Computed values

r²SCAN+D3(BJ) predicts that HfCl4 (I-42m) (on the lattice of TiCl4) (remark: without LO-TO splitting) has an ω_max(Γ) of 384 1/cm.